## monoclinic HfO2, nearest-neighbor O_i–Nb_Hf pair, ground-state structure at each charge state q
DD-r²SCAN results
remark: the supercell may bias an open shell's anisotropy; not checked against measurements
dE_f/dε_∥ ((001) biaxial strain, tension positive, charge state -2, EF = E_VBM): 56 meV/%
strain derivative of the defect formation energy under uniaxial tension along [100], charge state -2, Fermi level at the VBM: -9 meV/%